DFT results

When rhombohedral As1 Br1 Ga2 [R3m, rhombohedral] ((0001) biaxial strain, ε = -1%) is calculated with rev-vdW-DF2, the E_strain is 1.562 meV per atom and the ⟨σ_∥⟩ (tension positive) is -0.805 GPa.
When monoclinic Ge1 N8 Si5 [Pm, monoclinic] ((001) biaxial strain, ε = -1.6%) is calculated with SevenNet-0+D3(BJ) (machine-learned potential), the E_strain is 7.376 meV per atom and the ⟨σ_∥⟩ (tension positive) is -6.952 GPa.
We ran PBE on rhombohedral Ba1 Hg1 O2 [R-3m, rhombohedral] ([1-100] axis strained uniaxially by +1.6%) and found that its E_strain is 0.719 meV per atom and its uniaxial stress σ (positive in tension) is 0.672 GPa.
When orthorhombic Ba2 In1 Sb1 Se5 [Cmc2₁, orthorhombic] (ε = +2.25% along [001], all other strain components zero) is calculated with PBEsol, the E_strain is 2.307 meV per atom and the uniaxial stress σ (positive in tension) is 1.167 GPa.
We ran SevenNet-l3i5+D3(BJ) (machine-learned potential) on monoclinic Hf1 O4 Ti1 [P2₁/c, monoclinic] (+2.25% [001]/[010] shear strain) and found that its E_strain is 3.248 meV per atom and its tangential stress is 4.016 GPa.
We ran PET-OMAD-S+D3(BJ) (machine-learned potential) on rhombohedral Al4 As4 In3 P3 [R3m, rhombohedral] ((0001) biaxial strain, ε = -0.8%) and found that its E_strain is 1.346 meV per atom and its ⟨σ_∥⟩ (tension positive) is -1.169 GPa.
When tetragonal Cu1 Ge2 Sr1 Zn1 [I-4m2, tetragonal] ((001) plane strained biaxially by +1.5%, remaining dimensions unchanged) is calculated with PET-MAD-S 1.6 (machine-learned potential), the E_strain is 4.247 meV per atom and the ⟨σ_∥⟩ (tension positive) is 2.321 GPa.
We ran PBEsol on orthorhombic La2 O5 Ti1 [Pnma, orthorhombic] ((010) plane strained biaxially by +2%, remaining dimensions unchanged) and found that its E_strain is 9.173 meV per atom and its ⟨σ_∥⟩ (tension positive) is 4.716 GPa.
When Pd2Ni2GeSi3 [Pm] (+0.75% biaxial strain in the (001) plane) is calculated with MACE-MPA-0 (machine-learned potential), the E_strain is 0.914 meV per atom and the ⟨σ_∥⟩ (tension positive) is 1.384 GPa.
We ran r2SCAN on rock-salt HfN [Fm-3m] (+3% biaxial strain in the (001) plane) (remark: doubtful) and found that its E_strain is 38.52 meV per atom.
When a freestanding sheet of Bi3 Sb1 Te6 (in-plane strain: +0.8%, biaxial) is calculated with MS2, the E_strain is 0.871 meV per atom and the mean in-plane 2D stress (positive = tensile) is 0.576 N/m.
When rhombohedral S1 Te1 Zn2 [R3m, rhombohedral] ((0001) biaxial strain, ε = -1.6%) is calculated with PBEsol, the E_strain is 4.852 meV per atom and the ⟨σ_∥⟩ (tension positive) is -2.002 GPa.
When orthorhombic Pt1 Re2 Ru1 Si2 [Pmn2₁, orthorhombic] ((010) biaxial strain, ε = -0.8%) is calculated with MACE-MPA-0 (machine-learned potential), the E_strain is 1.308 meV per atom and the ⟨σ_∥⟩ (tension positive) is -1.972 GPa.
When monoclinic Cr4 Mo3 N8 Zr1 [Cm, monoclinic] ([010] axis strained uniaxially by -2.4%) is calculated with PET-OMat-S (machine-learned potential), the E_strain is 6.132 meV per atom and the uniaxial stress σ (positive in tension) is -8.815 GPa.
When monoclinic CoGe [C2/m] (+4.5% shear strain between [010] and [100]) is calculated with MACE-MPA-0 (machine-learned potential), the E_strain is 7.680 meV per atom and the tangential stress is 4.109 GPa.
When wurtzite CdSe ((11-20) biaxial strain, ε = +1.6%) is calculated with PBE+D3(BJ), the E_strain is 3.086 meV per atom and the ⟨σ_∥⟩ (tension positive) is 1.088 GPa.
When tetragonal ZrO₂ ((001) biaxial strain, ε = -1.2%) is calculated with PBEsol, the E_strain is 6.160 meV per atom and the ⟨σ_∥⟩ (tension positive) is -7.095 GPa.
We ran GFN1-xTB (tight binding) on WMoS2Se2 [P3m1] (-1.2% biaxial strain in the (0001) plane) (remark: doubtful: it relaxed to a cell whose proportions differ from the given one's by over 8%) and found that its E_strain is 3.116 meV per atom and its ⟨σ_∥⟩ (tension positive) is -2.374 GPa.
We ran SevenNet-l3i5 (machine-learned potential) on rhombohedral Ag1 Ni1 [R-3m, rhombohedral] (ε = +1.5% along [0001], all other strain components zero) and found that its E_strain is 1.985 meV per atom and its uniaxial stress σ (positive in tension) is 2.832 GPa.
We ran PET-OMat-S (machine-learned potential) on rhombohedral As2 Ga1 In4 Sb3 [R3m, rhombohedral] ((001) biaxial strain, ε = +2%) and found that its E_strain is 7.028 meV per atom and its ⟨σ_∥⟩ (tension positive) is 1.669 GPa.
We ran PET-OMat-S (machine-learned potential) on trigonal Al2 As1 Sb1 [P3m1, trigonal] (ε = +4.5% along [1-100], all other strain components zero) and found that its E_strain is 16.35 meV per atom and its uniaxial stress σ (positive in tension) is 4.134 GPa.
We ran LDA on trigonal Ga4 S1 Se1 Te2 [P3m1, trigonal] ((0001) plane strained biaxially by +2.4%, remaining dimensions unchanged) and found that its E_strain is 10.16 meV per atom and its ⟨σ_∥⟩ (tension positive) is 2.505 GPa.
When rhombohedral Ge1 O6 Sn1 Zn2 [R3, rhombohedral] ([0001] axis strained uniaxially by -1.5%) is calculated with rigid-ion Morse (force field), the E_strain is 2.112 meV per atom and the uniaxial stress σ (positive in tension) is -4.344 GPa.
When monoclinic Hf1 O4 Zr1 [P2₁/m, monoclinic] ((001) biaxial strain, ε = +0.8%) is calculated with PET-OMat-S+D3(BJ) (machine-learned potential), the E_strain is 1.253 meV per atom and the ⟨σ_∥⟩ (tension positive) is 2.208 GPa.
When orthorhombic Ge4 Si3 Sn1 [Amm2, orthorhombic] ((010) plane strained biaxially by -3%, remaining dimensions unchanged) is calculated with GFN1-xTB (tight binding), the E_strain is 24.60 meV per atom and the ⟨σ_∥⟩ (tension positive) is -5.812 GPa.
When hexagonal Co9 Mo1 [P-6m2, hexagonal] ((0001) biaxial strain, ε = -1.6%) is calculated with SevenNet-0 (machine-learned potential), the E_strain is 7.418 meV per atom and the ⟨σ_∥⟩ (tension positive) is -6.213 GPa.
When rock-salt GeSe [Fm-3m] (+3% biaxial strain in the (001) plane) is calculated with MACE-MPA-0 (machine-learned potential), the E_strain is 19.75 meV per atom and the ⟨σ_∥⟩ (tension positive) is 4.285 GPa.
We ran LDA on ZrSiO4 [F-43m] (-1.5% biaxial strain in the (110) plane, other dimensions held) and found that its E_strain is 7.751 meV per atom and its ⟨σ_∥⟩ (tension positive) is -3.713 GPa.
When Nb3ZrO8 [Cmmm] (+1.2% biaxial strain in the (010) plane) is calculated with r2SCAN, the E_strain is 5.037 meV per atom and the ⟨σ_∥⟩ (tension positive) is 6.333 GPa.
We ran PET-OMat-S+D3(BJ) (machine-learned potential) on monoclinic Au1 Br2 Cl1 Cs1 [Cm, monoclinic] ((100) biaxial strain, ε = +1%) and found that its E_strain is 0.498 meV per atom and its ⟨σ_∥⟩ (tension positive) is 0.250 GPa.
We ran PBE on tetragonal Ba2 O6 Ti1 Zr1 [P4/mmm, tetragonal] ([001] axis strained uniaxially by +2%) and found that its E_strain is 3.826 meV per atom and its uniaxial stress σ (positive in tension) is 4.320 GPa.
We ran Tersoff (force field) on 4H-SiC [P6₃mc, hexagonal] ((0001) plane strained biaxially by +4.5%, remaining dimensions unchanged) and found that its E_strain is 71.71 meV per atom and its ⟨σ_∥⟩ (tension positive) is 22.34 GPa.